Calculated properties

formula, system, method, remark, result
bare Ru(0001) surface, "reaction [C4H9Si]H* + Ru(EtCp)2 → [C4H9Si]Ru(EtCp)* + EtCpH (Ru(EtCp)2 = bis(ethylcyclopentadienyl)ruthenium) at a full inhibitor layer of butylsilane (bound by SiH3(nBu) → SiC4H10* + H2; 6.3 per nm²), 1.57 nm² supercell, gas pressure 10 Pa", transition-state theory on r2SCAN+rVV10, "not checked against measurements; from a constrained structure, not a true saddle; the final products' energy is unknown; the reference layer relaxed to a lower form; with estimated vibrations", "base-10 logarithm of the per-site net rate in s⁻¹ at 150 °C, assuming no competing reactions -121.4; base-10 logarithm of the per-site net rate in s⁻¹ at 250 °C, assuming no competing reactions -98.5; base-10 logarithm of the per-site net rate in s⁻¹ at 350 °C, assuming no competing reactions -82.9"
"hydroxylated hexagonal La2O3(0001), with 10.0 OH per nm²", "reaction Ru(dmbd)(CO)3 → RuC9H10O3* (in which the surface's O-H bond parts; Ru(dmbd)(CO)3 = tricarbonyl(2,3-dimethylbutadiene)ruthenium), 1.20 nm² cell, gas at 10 Pa", transition-state theory on ωB97M-V//r2SCAN+rVV10, "r2SCAN+rVV10 missed its lab check on sticking probabilities; the product can fall back, so it assumes a further step that takes 1 s; the slab has a lower form; the surface has many forms, and lower ones may exist", "base-10 logarithm of the per-site net rate in s⁻¹ at 150 °C, assuming no competing reactions -4.9; base-10 logarithm of the per-site net rate in s⁻¹ at 250 °C, assuming no competing reactions -7.1; base-10 logarithm of the per-site net rate in s⁻¹ at 350 °C, assuming no competing reactions -8.7; base-10 logarithm of the per-site net rate in s⁻¹ at 450 °C, assuming no competing reactions -9.7"
bare W(110) surface, "reaction HfCp(NMe2)3 → Hf(C5H5)(NMe2)2* + NMe2* (HfCp(NMe2)3 = (cyclopentadienyl)tris(dimethylamido)hafnium) at a full inhibitor layer of butyltrihydroxysilane (bound by Si(nBu)(OH)3 → SiC4H11O3* + ½ H2; 5.4 per nm²), 1.48 nm² supercell, gas pressure 10 Pa", transition-state theory on optB88-vdW//r2SCAN+rVV10, "not checked against measurements; a surface atom is drawn up, over an unknown barrier; from a constrained structure, not a true saddle; the final products' energy is unknown; with estimated vibrations", "base-10 logarithm of the per-site net rate in s⁻¹ at 150 °C, assuming no competing reactions -122.2; base-10 logarithm of the per-site net rate in s⁻¹ at 250 °C, assuming no competing reactions -100.2; base-10 logarithm of the per-site net rate in s⁻¹ at 350 °C, assuming no competing reactions -85.3"
"Si0.5Ge0.5(100) with Si-OH and Ge-H on every dimer, zigzagging between the two sides of the row", "reaction O-[C3H9Si]* + MoO2Cl2 → O-MoOCl2(O[C3H9Si])* at a full inhibitor layer of (dimethylamino)trimethylsilane (bound by SiMe3(NMe2) + H* → SiC3H9* + C2H7N; 3.3 per nm²), less one molecule per cell,, 1.22 nm² supercell, gas pressure 10 Pa", transition-state theory on r2SCAN+rVV10, "not checked against measurements; one random arrangement of the alloy; the product can fall back, so it assumes a further step that takes 1 s; with estimated vibrations", "base-10 logarithm of the per-site net rate in s⁻¹ at 250 °C, assuming no competing reactions -11.4; base-10 logarithm of the per-site net rate in s⁻¹ at 400 °C, assuming no competing reactions -12.1; base-10 logarithm of the per-site net rate in s⁻¹ at 550 °C, assuming no competing reactions -12.5"
bare Cu(111) surface, "reaction Ru(tmm)(CO)3 → Ru(tmm)(CO)2* + CO* (Ru(tmm)(CO)3 = tricarbonyl(trimethylenemethane)ruthenium) at a full inhibitor layer of 1,2,4-triazole (bound by triazole → C2H2N3* + ½ H2; 5.4 per nm²), less one molecule per cell,, 1.48 nm² supercell, gas pressure 10 Pa", transition-state theory on rev-vdW-DF2//r2SCAN+rVV10, "not checked against measurements; a spectator ligand has slipped on or left its metal; from a constrained structure, not a true saddle; the inhibitors move aside, over an unknown barrier; the product can fall back, so it assumes a further step that takes 1 s; with estimated vibrations", "base-10 logarithm of the per-site net rate in s⁻¹ at 150 °C, assuming no competing reactions -26.0; base-10 logarithm of the per-site net rate in s⁻¹ at 250 °C, assuming no competing reactions -23.5; base-10 logarithm of the per-site net rate in s⁻¹ at 350 °C, assuming no competing reactions -21.9"
(2×1)-O/Mo(110) with 1/2 ML of O at 3-fold sites, "reaction [C4H9S]* + Ru(EtCp)2 → EtCp* + [C4H9S]Ru(EtCp) (Ru(EtCp)2 = bis(ethylcyclopentadienyl)ruthenium) at a full inhibitor layer of butanethiol (bound by BuSH → C4H9S* + ½ H2; 5.0 per nm²), 1.82 nm² supercell, gas pressure 10 Pa", transition-state theory on r2SCAN+rVV10, "not checked against measurements; a product has no bond to the surface, and might desorb; no saddle was found; the products lie above the transition state; with estimated vibrations", "base-10 logarithm of the per-site net rate in s⁻¹ at 150 °C, assuming no competing reactions -37.8; base-10 logarithm of the per-site net rate in s⁻¹ at 250 °C, assuming no competing reactions -29.7; base-10 logarithm of the per-site net rate in s⁻¹ at 350 °C, assuming no competing reactions -24.3"
bare Rh(111) surface, "reaction Hf(NMe2)4 → C8H23HfN4* + H* (by C-H scission; Hf(NMe2)4 = tetrakis(dimethylamido)hafnium) at a full inhibitor layer of aniline (bound by aniline → C6H6N* + ½ H2; 3.0 per nm²), less one molecule per cell,, 0.99 nm² supercell, gas pressure 10 Pa", transition-state theory on r2SCAN+rVV10, not checked against measurements; assumes that the H is carried off; r2SCAN+rVV10's magnetism here may be an artefact; with estimated vibrations, "base-10 logarithm of the per-site net rate in s⁻¹ at 150 °C, assuming no competing reactions 4.1; base-10 logarithm of the per-site net rate in s⁻¹ at 250 °C, assuming no competing reactions 4.1; base-10 logarithm of the per-site net rate in s⁻¹ at 350 °C, assuming no competing reactions 3.2"
amorphous HfO2 with 6.7 OH per 100 Å² of surface, "reaction O-H* + HfCp(OMe)3 → O-Hf(OMe)3* + CpH (HfCp(OMe)3 = (cyclopentadienyl)trimethoxohafnium) at a full inhibitor layer of butanethiol (bound by BuSH + OH* → C4H9S* + H2O; 3.3 per nm²), less one molecule per cell,, 1.19 nm² supercell, gas pressure 10 Pa", transition-state theory on HSE06-D3(BJ)//r2SCAN+rVV10, not checked against measurements; one patch of a glass that a learned potential made; with estimated vibrations, "base-10 logarithm of the per-site net rate in s⁻¹ at 150 °C, assuming no competing reactions -5.6; base-10 logarithm of the per-site net rate in s⁻¹ at 250 °C, assuming no competing reactions -5.5; base-10 logarithm of the per-site net rate in s⁻¹ at 350 °C, assuming no competing reactions -5.7"
bare TiN(100), "reaction Mo(CO)6 → Mo(CO)5* + CO* at a full inhibitor layer of butanoic acid (bound by nPrCOOH → C4H7O2* + ½ H2; 5.6 per nm²), 1.78 nm² cell, gas at 10 Pa", transition-state theory on optB88-vdW//r2SCAN+rVV10, "not checked against measurements; from a constrained structure, not a true saddle; its electronic state is in doubt; the final products' energy is unknown; with estimated vibrations", "base-10 logarithm of the per-site net rate in s⁻¹ at 150 °C, assuming no competing reactions -53.8; base-10 logarithm of the per-site net rate in s⁻¹ at 250 °C, assuming no competing reactions -43.9; base-10 logarithm of the per-site net rate in s⁻¹ at 350 °C, assuming no competing reactions -37.2"
wurtzite CoO(0001) with 5.7 bridging OH per nm² (a model of native cobalt oxide), "reaction O-H* + HfCl4 → O-HfCl3* + HCl at a full inhibitor layer of 3-hexyne (bound by hexyne + H* → C6H11*; 2.8 per nm²), 1.40 nm² supercell, gas pressure 10 Pa", transition-state theory on optB88-vdW//r2SCAN+rVV10, "not checked against measurements; from a constrained structure, not a true saddle; the separated products may be too high; the true top may be higher; this method nearly closes the oxide's gap; with estimated vibrations", "base-10 logarithm of the per-site net rate in s⁻¹ at 150 °C, assuming no competing reactions -5.7; base-10 logarithm of the per-site net rate in s⁻¹ at 250 °C, assuming no competing reactions -4.8; base-10 logarithm of the per-site net rate in s⁻¹ at 350 °C, assuming no competing reactions -4.2"
amorphous SiO2 with 4.1 OH per nm², "reaction O-H* + RuO4 → O-RuO3(OH)* at a full inhibitor layer of (dimethylamino)dimethyl(octyl)silane (bound by SiMe2(nOct)(NMe2) + H* → SiC10H23* + C2H7N; 2.8 per nm²), 1.45 nm² cell, gas at 10 Pa", transition-state theory on HSE06-D3(BJ)//r2SCAN+rVV10, "not checked against measurements; an unconfirmed saddle; its electronic state is in doubt; one patch of a glass that a learned potential made; the product can fall back, so it assumes a further step that takes 1 s; the slab has a lower form; with estimated vibrations", "base-10 logarithm of the per-site net rate in s⁻¹ at 150 °C, assuming no competing reactions -30.3; base-10 logarithm of the per-site net rate in s⁻¹ at 250 °C, assuming no competing reactions -26.8; base-10 logarithm of the per-site net rate in s⁻¹ at 350 °C, assuming no competing reactions -24.4"
"amorphous Si3N4 film surface with NH2 and NH site densities of 4.3 and 4.3 nm⁻², respectively", "reaction N-[C6H12BO2]* + Hf(NMe2)4 → N-Hf(NMe2)3* + [C6H12BO2]NMe2 (Hf(NMe2)4 = tetrakis(dimethylamido)hafnium) at a full inhibitor layer of pinacolborane (bound by HBpin + H* → BC6H12O2* + H2; 1.7 per nm²), 1.16 nm² supercell, gas pressure 10 Pa", transition-state theory on rev-vdW-DF2//r2SCAN+rVV10, not checked against measurements; its edge-sharing tetrahedra may be unusually reactive; one patch of a glass that a learned potential made; the slab has a lower form; with estimated vibrations, "base-10 logarithm of the per-site net rate in s⁻¹ at 150 °C, assuming no competing reactions -27.0; base-10 logarithm of the per-site net rate in s⁻¹ at 250 °C, assuming no competing reactions -23.4; base-10 logarithm of the per-site net rate in s⁻¹ at 350 °C, assuming no competing reactions -21.0"
"native oxide of molybdenum, modeled as amorphous MoO3 with 4.1 OH per nm²", "reaction [C5H4N]H* + Hf(NMe2)4 → [C5H4N]Hf(NMe2)3* + HNMe2 (Hf(NMe2)4 = tetrakis(dimethylamido)hafnium) at a full inhibitor layer of pyridine (bound by pyridine → C5H4N* + H*; 2.0 per nm²), 1.46 nm² supercell, gas pressure 10 Pa", transition-state theory on rev-vdW-DF2//r2SCAN+rVV10, "not checked against measurements; a structure isn't fully relaxed; from a constrained structure, not a true saddle; its electronic state is in doubt; one patch of a glass that a learned potential made; with estimated vibrations", "base-10 logarithm of the per-site net rate in s⁻¹ at 150 °C, assuming no competing reactions 3.7; base-10 logarithm of the per-site net rate in s⁻¹ at 250 °C, assuming no competing reactions 2.5; base-10 logarithm of the per-site net rate in s⁻¹ at 350 °C, assuming no competing reactions 1.5"
amorphous Al2O3 with 7.2 OH per 100 Å² of surface, "reaction C10H23Si* + H2 → C10H24Si + H* at a full inhibitor layer of (dimethylamino)dimethyl(octyl)silane (bound by SiMe2(nOct)(NMe2) + H* → SiC10H23* + C2H7N; 2.7 per nm²), 1.11 nm² supercell, gas pressure 10 Pa", transition-state theory on r2SCAN+rVV10, this method missed its lab check on layers' densities and losses; a lower path may exist; crowded by its periodic images; includes a surface proton's move; one patch of a glass that a learned potential made; other bonds change too; the loss may only thin the layer; the slab has a lower form; with estimated vibrations, "base-10 logarithm of the per-site net rate in s⁻¹ at 150 °C, assuming no competing reactions -24.9; base-10 logarithm of the per-site net rate in s⁻¹ at 250 °C, assuming no competing reactions -19.7; base-10 logarithm of the per-site net rate in s⁻¹ at 350 °C, assuming no competing reactions -16.2; base-10 logarithm of the per-site net rate in s⁻¹ at 450 °C, assuming no competing reactions -13.6"
"Cu2O(100) with 5.6 bridging OH per nm² (a model of copper's native oxide), carrying the product of O-H* + Ru(acac)2(CO)2 → O-Ru(acac)(CO)2* + Hacac", "reaction Ru(acac)(CO)2* + H2 → RuH(CO)2* + Hacac, 1.43 nm² supercell, gas pressure 10 Pa", transition-state theory on HSE06-D3(BJ)//r2SCAN+rVV10, not checked against measurements; a lower path may exist; the precursor's own reaction is doubtful; the reference surface relaxed to a lower form; the surface rearranged as it relaxed, "base-10 logarithm of the per-site net rate in s⁻¹ at 150 °C, assuming no competing reactions -3.7; base-10 logarithm of the per-site net rate in s⁻¹ at 250 °C, assuming no competing reactions -2.3; base-10 logarithm of the per-site net rate in s⁻¹ at 350 °C, assuming no competing reactions -1.6; base-10 logarithm of the per-site net rate in s⁻¹ at 450 °C, assuming no competing reactions -1.1"
"NiSi(010) (bare, space group Pnma, shortest axis b)", "reaction MoO2Cl2 → MoO2Cl* + Cl* at a full inhibitor layer of butanethiol (bound by BuSH → C4H9S* + H*; 4.4 per nm²), less one molecule per cell,, 1.13 nm² supercell, gas pressure 10 Pa", transition-state theory on r2SCAN+rVV10, "not checked against measurements; from a constrained structure, not a true saddle; the reference layer relaxed to a lower form; the slab has a lower form; the top may be a constrained point on the way into the layer; with estimated vibrations", "base-10 logarithm of the per-site net rate in s⁻¹ at 250 °C, assuming no competing reactions 3.0; base-10 logarithm of the per-site net rate in s⁻¹ at 400 °C, assuming no competing reactions 2.3; base-10 logarithm of the per-site net rate in s⁻¹ at 550 °C, assuming no competing reactions 1.7"